Computed values

| Crystal | Space group | Functional | Band centre from the Fermi level (filled shells, S 3p) [eV] |
|---|---|---|---|
| Ni2Ge3S3 | #148 | r²SCAN | -4.83 |